First-principles data

crystal & symmetry & method & remark & net magnetic moment μ [Bohr magnetons per atom] \\
\hline
hexagonal Pd1 Sm1 Tl1 & P-62m & DFT-PBE & 4f moments left out & 0.00 \\
rhombohedral Bi2 F8 Hg1 & R-3m & DFT-PBEsol & - & 0.00 \\
SnTe & Pnma & HSEsol & - & 0.00 \\
tetragonal Gd1 K1 O5 Rb1 Ta1 & P4/nmm & DFT-r2SCAN & - & 0.78 \\